Simulation summary

Within rev-vdW-DF2, Sn4S6SeTe (P3m1) is found to have a N(E) within ~0.4 eV of EF of 0.199 states/eV per atom.
Within r2SCAN, Na4Co3IrTe8 (R-3m) (on the lattice of Ag4Co3IrTe8) is found to have a N(E) within ~0.4 eV of EF of 0.214 states/eV per atom.
MnFe5CoGe (P2/m, monoclinic) (+3% (100) biaxial strain, out-of-plane dimension fixed) was studied in HSE06, where its N(E) within ~0.4 eV of EF equals 0.375 states/eV per atom, its electron spin polarization in an energy window around EF equals -44.81 % and its largest single-site spin moment (m_max) equals 3.793 Bohr magnetons.
ordered Hf0.5Zr0.5Ta2MoC3 (Pm, monoclinic) ((010) plane strained biaxially by +1.5%) was studied in r2SCAN-L, where its N(E) within ~0.4 eV of EF equals 0.298 states/eV per atom.
Within PBEsol, CrAs2 (Pnnm, orthorhombic) (AFM ↑↓↑↓) is found to have a N(E) within ~0.4 eV of EF of 0.558 states/eV per atom, a largest single-site spin moment (m_max) of 1.767 Bohr magnetons and an energy relative to the ferromagnetically initialized state of 78.23 meV per Cr atom.
Within PBEsol, Sn5Pb4Si3 (P3m1) (+1.5% biaxial strain in the (11-20) plane) is found to have a N(E) within ~0.4 eV of EF of 0.271 states/eV per atom, an energy relative to the unstrained structure of 3.492 meV per atom and an avg. in-plane stress (+ = tension) of 1.178 GPa.
Cr3MnSe8 (R-3m, rhombohedral) ((0001) plane strained biaxially by -3%) was studied in rev-vdW-DF2, where its N(E) within ~0.4 eV of EF equals 0.604 states/eV per atom, its electron spin polarization in an energy window around EF equals 58.58 %, its largest single-site spin moment (m_max) equals 2.864 Bohr magnetons, its energy relative to the unstrained structure equals 11.44 meV per atom and its avg. in-plane stress (+ = tension) equals -3.063 GPa.
Sr3ZnBi2O9 (P-3m1, trigonal) was studied in PBEsol, where its N(E) within ~0.4 eV of EF equals 0.303 states/eV per atom.
Na3LiAl4C4 (P-6m2) was studied in MS2, where its N(E) within ~0.4 eV of EF equals 0.054 states/eV per atom.
Within r2SCAN, Ca2Ag7AuP4 (Pm, monoclinic) ((001) plane strained biaxially by -2.4%) is found to have a N(E) within ~0.4 eV of EF of 0.165 states/eV per atom, an energy relative to the unstrained structure of 9.837 meV per atom and an avg. in-plane stress (+ = tension) of -3.467 GPa.
Nb6MoMn (Pmmm) was studied in TASK, where its N(E) within ~0.4 eV of EF equals 0.797 states/eV per atom.
ScHf3C2Te2 (P3m1, trigonal) was studied in PBEsol, where its N(E) within ~0.4 eV of EF equals 0.321 states/eV per atom.